Mn3As2 [C2/m], (101) surface, ending in As over As and 2 Mn by DFT (r2SCAN) => surface energy per unit area 1.04 J/m2
Fe2BP3O12 [P6_3/m], (0001)-oriented surface, terminated by Fe over 3 O by r2SCAN+U => depth of empty surface states below the conduction band minimum 1.75 eV, isotropic surface stress f (tensile positive) -0.6 N/m
Ca2ZnSi2O7 [P-421m], (101) surface, ending in O (out of 3 O) over Ca, 2 O (out of 3 O) and Si, from the bulk band edges by DFT (r2SCAN) => valence band maximum below the vacuum level 6.57 eV
cubic Sc2O3 [Ia-3], Mg on Sc's site next to a vacancy of Sc by PBE0 (remark: Mg_Sc–v_Sc(+2) can rearrange into a lower defect; the host may rearrange around Mg_Sc–v_Sc(+2); the host may rearrange around v_Sc(+2); a lower state of v_Sc(+2) may be missing) => binding energy for Mg_Sc× + Va_Sc•• ⇌ (Mg_Sc-Va_Sc)•• (positive means attraction) 0.65 eV
LiB13C2 [Imma], (010) surface, ending in half a plane of LiB over B by DFT (r2SCAN) => surface energy per unit area 2.40 J/m2
CuNi9O10 [P-1], (10-3) surface, ending in CuNi9O10 over CuNi9O10 by r2SCAN+U => out-of-plane displacement of outer nickel atoms (positive away from the slab centre) -0.04 Å, out-of-plane displacement of outer oxygen atoms (positive away from the slab centre) 0.00 Å, out-of-plane displacement of outer copper atoms (positive away from the slab centre) 0.12 Å
Ta10Ga6C [P-31m], (10-11)-oriented surface, terminated by Ta over TaGa by DFT (r2SCAN) => surface energy per unit area 2.59 J/m2
YTi0.5Mn0.5O3 [Pnma], random alloy by r2SCAN+U => formation energy -3.38 eV/atom
Ba2AsSe3Br [Pnma], K-on-Ba substitution, Wyckoff position 4c at (0.13, 0.25, 0.14) by r2SCAN+rVV10 with HSE06 band edges (remark: further charges may be stable) => no. of unpaired electrons for defect charge 0 1, no. of unpaired electrons for defect charge -1 0.00
double perovskite NaNd2IrO6, (001)-oriented surface, terminated by 1.5 O (out of 2 O) over NaIr, from the bulk band edges by DFT (r2SCAN) (remark: 4f levels left out) => electron affinity 4.49 eV
InGaAlSb3 [Imm2], vacant Al site by r2SCAN+rVV10 with HSE06 band edges => (2-/3-) thermodynamic transition level above the valence band edge 0.57 eV, (2-/3-) thermodynamic transition level below the conduction band edge 0.38 eV
borcarite (Ca4Mg[B4O6(OH)6](CO3)2), (100)-oriented surface, terminated by H over 2 O, from the bulk band edges by r2SCAN+rVV10 => valence band maximum below the vacuum level 6.10 eV
skutterudite Co2Ge3S3 [R-3], Br-on-S substitution, 18f site at (0.05, 0.45, 0.1), most favorable growth conditions for the defect by r2SCAN with HSE06 band edges (remark: further charges may be stable) => formation energy for EF in the middle of the band gap 1.80 eV
post-perovskite MgGeO3 [Cmcm], interstitial O by r2SCAN with HSE06 band edges => no. of unpaired electrons for defect charge +1 1, no. of unpaired electrons for defect charge 0 0.00, no. of unpaired electrons for defect charge -2 0.00
AuInS [P2_1/c], S-on-In antisite by r2SCAN with HSE06 band edges => no. of unpaired electrons for defect charge +1 0.00, no. of unpaired electrons for defect charge 0 1, no. of unpaired electrons for defect charge -1 0.00
NbS2 [R-3m], (0001) surface, ending in S over Nb by r2SCAN+rVV10 => out-of-plane displacement of outer sulfur atoms (positive away from the slab centre) 0.00 Å
cubic CdTe, As-on-Te substitution by hybrid DFT (HSE06) => magnetic moment (q = -1) 0 μ_B
wurtzite InSb [P6_3mc] by r2SCAN+rVV10 with HSE06 band edges => p-type pinning energy E_pin(p) − E_VBM -0.77 eV, n-type doping limit (E_CBM − EF) -0.72 eV
BaAlGe [P-6m2], (10-10) surface, ending in half a plane of Ba over Al and, on the other side, ending in half a plane of Ba over Ge by DFT (r2SCAN) => surface energy averaged over both terminations 0.79 J/m2, tensile surface stress averaged over both faces and all in-plane directions 0.5 N/m
HgBeSe2 [Pna21], interstitial Hg by r2SCAN with HSE06 band edges => no. of unpaired electrons for defect charge +2 0.00, no. of unpaired electrons for defect charge +1 1, no. of unpaired electrons for defect charge 0 0.00, no. of unpaired electrons for defect charge -1 1
alpha-quartz SiO2, B–F defect pair (B_Si–F_O) by PBE0 => binding energy for B_Si′ + F_O• ⇌ (B_Si-F_O)× (positive means attraction) 3.21 eV
GdNi0.75Fe0.25O3 [Pnma], configurationally random alloy by r2SCAN+U => formation energy -2.53 eV/atom
SnV2Br6 [C2/m] by r2SCAN+U+rVV10 => exfoliation energy (E_exf) 11.5 meV Å⁻², energy cost per atom of exfoliating a layer 52 meV per atom, exfoliation energy relative to a lower-energy bulk stacking 12.7 meV Å⁻²
BaMo2O2(P2O7)2 [P2_1/c] by r2SCAN+U => formation energy -2.48 eV/atom
CrO(PO4) [P4/n] by r2SCAN+U+rVV10 => magnetic moment at the Cr site 0.83 μ_B
Ag2IrF8 [C2/m] by r2SCAN+rVV10 => net magnetic moment μ 0.27 μB/atom
La2NiO3F2 [Cccm], (131)-oriented surface, terminated by OF over F, from the bulk band edges by hybrid DFT (HSE06) => valence band maximum below the vacuum level 5.92 eV
La3NbO4Se2F2 [Pnma] by DFT (r2SCAN) => computed band gap 2.00 eV
HfSiO4 [I41/amd], Au migration by the interstitial mechanism, zircon-type, charge +1 by hybrid DFT (HSE06) => migration energy along [0 0 1] 0.15 eV
Cu12Sb3AsS16 [Amm2], (011)-oriented surface, terminated by 7 S over S by DFT (r2SCAN) => E_vac − EF 5.96 eV
Pt3TeS8 [R-3m] by r2SCAN+rVV10 => IE (monolayer) 5.36 eV, electron affinity of an isolated layer 4.75 eV, geometric thickness of one layer (without vdW radii) 2.76 Å, relaxation strain of the exfoliated layer -0.2 %, bulk interlayer spacing 5.72 Å, shortest interlayer contact 3.51 Å
YbRu3B2 [P6/mmm] by DFT (r2SCAN) => formation energy -0.42 eV/atom